Computed values

trigonal NbScN₂ [P3m1, trigonal] | BLYP (remark: doubtful: it includes the strain energy of another functional's geometry) | energy relative to the P63/mmc order 214.5 meV/atom
monoclinic VHf₂Te₆ [C2/m, monoclinic] | AM05 (remark: doubtful: it includes the strain energy of another functional's geometry) | formation energy -0.57 eV per atom
UMn2Sn2 [I4/mmm] | DFT-LDA (remark: not the ground state) | spin polarisation near the Fermi level 63.69 % | largest spin moment on one atom 2.206 μB
trigonal PoBiBr [P3m1, trigonal], +2% strain applied along the [11-20] axis | HSE06+D3 | theoretical smallest direct gap 1.183 eV | median energy of the optical transitions 3.845 eV | energy relative to the unstrained cell 0.975 meV/atom | uniaxial stress, positive in tension 0.775 GPa
monoclinic C₆H₅NO₃ [P2₁/m, monoclinic] | HSE06+D3 | shortest distance from C to its first shell of neighbours 1.078 Å | longest distance from C to its first shell of neighbours 1.498 Å
V4CrMn [P4/mmm] | DFT (r2SCAN) | density of states within about 0.2 eV of the Fermi level 0.827 states/eV per atom
MoRh [P4/mmm], -2.4% biaxial strain in the (001) plane, other dimensions held | MN12-SX | theoretical band gap 0.00 eV; vs experiment: unstrained MoRh (phase not stated): band gap 0 eV (a metal, no gap)
tetragonal InTi₂ScN [P4/mmm, tetragonal] | DFT (r2SCAN) | bulk modulus 143 GPa
tetragonal SnGa₂Te [I-42d, tetragonal], +3% strain applied along the [100] axis | hybrid DFT (HSE06) | theoretical smallest direct gap 0.462 eV
tetragonal In₂CaSb [P4/mmm, tetragonal] | AM05 | volume 26.3 Å³ per atom
VSn2PtSe8 [P3m1], -0.8% uniaxial strain along [0001] | rVV10 | lattice constant a 3.827 Å | lattice constant c 22.86 Å | density 6.388 g/cm³ | mean distance to the nearest neighbour 2.668 Å | shortest distance from V to its first shell of neighbours 2.587 Å | longest distance from V to its first shell of neighbours 2.614 Å
hexagonal PdZrSi [P-62m, hexagonal] | SG4 | lowest optical phonon at the zone centre (negative if imaginary) 100.3 cm⁻¹
ZnGaNO [Pca21], -1.5% uniaxial strain along [100] | hybrid DFT (HSE06) | theoretical band gap 2.66 eV
orthorhombic TaNaAgLiTe₄ [P222, orthorhombic] | hybrid DFT (HSE06) (remark: doubtful: it includes the strain energy of another functional's geometry) | formation energy -0.62 eV per atom
Y2Si2O7 [P21/m] | r2SCANh | theoretical band gap 6.84 eV
Pt5CdSi [P4/mmm] | SG4 | volume 15.6 Å³ per atom
MnSe [P63/mmc], spins parallel | HISS | largest spin moment on one atom 4.462 μB
TiIr [Pm-3m] | DFT-LDA (remark: doubtful) | mean Fermi velocity 2.910 10⁵ m/s
trigonal CuBaTeO₆ [P312, trigonal] | WC | density of states within about 0.2 eV of the Fermi level 0.546 states/eV per atom
rhombohedral MgK₄AsP [R3m, rhombohedral] | PET-OMat-S (machine-learned potential) | bulk modulus 15 GPa
orthorhombic W₃BC₃ [Imm2, orthorhombic] | hybrid DFT (HSE06) | volume 9.9 Å³ per atom
cubic AuMn₄Ta [F-43m, cubic] | DFT-LDA (remark: doubtful) | volume 12.2 Å³ per atom
rhombohedral Fe₂AsI [R3m, rhombohedral], P = 3 GPa | rev-vdW-DF2 | volume 18.9 Å³ per atom
Cu7Cd [Fm-3m], at 10 GPa | hybrid DFT (HSE06) | theoretical band gap 0.00 eV